Computed values

DFT-r2SCAN predicts that orthorhombic ScIn₂S₄ (Imma, no. 74) has a total magnetic moment per atom of 0.00 μB/atom.
DFT-r2SCAN predicts that Ba3Ta4O12 (Im-3m) has a total magnetic moment per atom of 0.00 μB/atom.
DFT-r2SCAN gives monoclinic Nd₃Rh₇Sb₄ (C2/m, no. 12) (remark: 4f moments left out) a total magnetic moment per atom of 0.00 μB/atom.
DFT-r2SCAN gives rhombohedral NaLaSe₂ (R-3m, no. 166) a total magnetic moment per atom of 0.00 μB/atom.